DFT results

PW91 gives a nanosheet of HfSSe (isotropic in-plane strain of +1.6%) an E$_{strain}$ of 5.257 meV/atom and an average in-plane stress σ$_{2D}$ (+ tensile, − compressive) of 1.343 N/m. PET-OMat-S (machine-learned potential) gives cubic elpasolite Rb$_{2}$KVF$_{6}$ (-3.6% [111] uniaxial strain, lateral dimensions fixed) an E$_{strain}$ of 3.936 meV/atom and a uniaxial stress (tension positive) of -1.954 GPa.